Calculated properties

crystal; symmetry; case; theory; remark; result; experiment
HgPbS2; C2/m, #12; -; DFT-HSE06; doubtful; calculated E_gap 0.3 eV; -
KF; Fm-3m; -; DFT-PBEsol; -; "ρ_calc 2.593 g/cc; average nearest-neighbor distance 2.650 angstrom; length of lattice vector a 5.299 angstrom; mean K-site bond distance (CN = 6) 2.650 angstrom"; density = 2.48 g/cm³ (cubic, 298 K), a = 5.33 Å
Co3AgCu3; Imm2; -; PET-OMat-S (machine-learned potential); -; "isotropic shear modulus μ (Hill approximation) 49.39 GPa; aggregate Young's modulus Y (VRH) 133.1 GPa; Voigt-Reuss-Hill Poisson ratio ν_VRH 0.347; longitudinal acoustic velocity (polycrystalline average) 4.798 km s⁻¹; shear sound speed (polycrystalline) 2.322 km s⁻¹; θD from elastic constants 336.5 K"; -
SbInPAs; R3m, #160; -; r2SCAN+rVV10; doubtful: the cells may differ in a second way, such as a distortion that only some of them made, so their differences needn't come from the stated change; electronic DOS in a window of about ±0.2 eV centered on the Fermi energy 0.135 states/eV per atom; -
C12H10Cl2ZnN2O4; P-1, #2; -; r2SCAN+D3(BJ); doubtful; hole effective mass (harmonic mean over directions) 1.528 m₀; -
Ta3O8; Pmma, #51; -0.75% [010] uniaxial strain; DFT-r2SCAN; -; "electronic DOS in a window of about ±0.4 eV centered on the Fermi energy 0.405 states/eV per atom; E_strained − E_unstrained 1.375 meV per atom; uniaxial stress (+ tensile, − compressive) -4.463 GPa"; -
ZrHf3O2Te2; P3m1, #156; -; MACE-MPA-0 (machine-learned potential); without LO-TO splitting; maximum zone-center phonon frequency (no LO-TO splitting) 253 cm-1; -
strontium orthogermanate; I4/mmm, #139; -; DFT-PBEsol; -; enthalpy of formation -2.5 eV/atom; -